DFT results

HSE06 with spin-orbit coupling gives TlBiO2 [P2] a valley splitting at the valence band maximum (HSE06) of 7 meV and a HSE06+SOC band gap indirectness (E_dir − Eg) of 0.05 eV.
HSE06 with spin-orbit coupling predicts that half-Heusler YPtSb has a valley splitting at the valence band maximum (HSE06) of 0.000 meV and a margin of the split-off energy over the gap with the coupling in HSE06 of 0.20 eV.